Q: What does DFT (PBEsol) give for La2CoSiGe in Cm, monoclinic (-0.8% uniaxial strain along [100])?
A: The density of states within about 0.2 eV of the Fermi level is 0.823 states/eV per atom, the energy relative to the unstrained cell is 0.348 meV/atom and the uniaxial stress, positive in tension is -0.641 GPa.

Task: estimate the HSE06+D3(BJ) result for GeSeTe in Immm, orthorhombic (at 1.5 GPa).
Answer: density of states within about 0.2 eV of the Fermi level 0.120 states/eV per atom

Task: estimate the DFT-LDA result for BaOsSbO6 in P312, trigonal.
Answer: density of states within about 0.2 eV of the Fermi level 0.650 states/eV per atom, spin polarisation near the Fermi level 47.32 % and largest spin moment on one atom 0.862 μB

Q: What does DFT (PBEsol) give for TaMnNi5Rh in Pmmm, orthorhombic (-0.8% uniaxial strain along [010])?
A: The density of states within about 0.2 eV of the Fermi level is 0.771 states/eV per atom, the spin polarisation near the Fermi level is 6.44 %, the largest spin moment on one atom is 3.299 μB, the energy relative to the unstrained cell is 0.751 meV/atom and the uniaxial stress, positive in tension is -2.391 GPa.

Q: What does DFT (PBEsol) give for Ag3Cu2NiBi2 in R3m, rhombohedral?
A: The density of states within about 0.2 eV of the Fermi level is 0.318 states/eV per atom.

Task: estimate the HSE12s+SOC result for HfPt2Se5Te in P3m1, trigonal (+1.5% biaxial strain in the (0001) plane, other dimensions held).
Answer: density of states within about 0.2 eV of the Fermi level 0.061 states/eV per atom

Q: What does DFT (r2SCAN) give for BaRuGa6 in P4/mmm, tetragonal?
A: The density of states within about 0.2 eV of the Fermi level is 0.432 states/eV per atom.

Q: What does vdW-DF-C09 give for dimanganese phosphide in P63/mmc, hexagonal (remark: doubtful: it relaxed to a cell whose proportions differ from the given one's by over 8%)?
A: The density of states within about 0.2 eV of the Fermi level is 0.856 states/eV per atom.

Task: estimate the HSEsol result for Y2Co5As2 in P4/mmm, tetragonal (on the lattice of Y2Co5P2).
Answer: density of states within about 0.2 eV of the Fermi level 0.189 states/eV per atom, spin polarisation near the Fermi level -20.45 % and largest spin moment on one atom 1.781 μB

Task: estimate the MVS result for Hf2V2CN3 in Cmmm.
Answer: density of states within about 0.2 eV of the Fermi level 0.467 states/eV per atom

Q: What does DFT (PBEsol) give for Sc2Mn2CSi2 in C2/m, monoclinic (no spin)?
A: The density of states within about 0.2 eV of the Fermi level is 0.816 states/eV per atom and the energy relative to the ferromagnetic start is 17.27 meV per Mn atom.

Q: What does DFT (r2SCAN) give for Sn6Si3C in I-4m2, tetragonal (at 1 GPa) (remark: doubtful)?
A: The density of states within about 0.2 eV of the Fermi level is 0.170 states/eV per atom.

Q: What does DFT-LDA give for Ti2CrIr2NiGa2 in P-4m2, tetragonal?
A: The density of states within about 0.2 eV of the Fermi level is 0.568 states/eV per atom, the spin polarisation near the Fermi level is -27.82 %, the shear modulus (Hill average) is 76.55 GPa, the Young's modulus (Hill average) is 206.9 GPa, the elastic constant C11 is 367.1 GPa and the elastic constant C12 is 118.2 GPa.

Task: estimate the DFT (r2SCAN) result for SrZn5P4 in P-3m1, trigonal.
Answer: density of states within about 0.2 eV of the Fermi level 0.059 states/eV per atom

Q: What does DFT (PBEsol) give for AlRh in C2/m, monoclinic?
A: The density of states within about 0.2 eV of the Fermi level is 0.525 states/eV per atom.

Q: What does DFT (r2SCAN) give for GdPdSn in P-62m, hexagonal?
A: The density of states within about 0.2 eV of the Fermi level is 0.330 states/eV per atom, the spin polarisation near the Fermi level is 0.59 %, the shear modulus (Hill average) is 47.82 GPa, the Young's modulus (Hill average) is 123.7 GPa, the elastic constant C11 is 162.4 GPa and the elastic constant C12 is 61.76 GPa.